tetragonal Cs3AuC4 [I-4m2] / HSE06 / energy of formation 0.25 eV/atom
monoclinic Na4ScO2F3 [C2/m] / r²SCAN / energy of formation -2.95 eV/atom